Calculated properties

Pd2CaGe2 (space group I4/mmm, No. 139) was studied in PBE, where its ρλ figure of merit for c-axis transport equals 11.60 10⁻¹⁶ Ω m².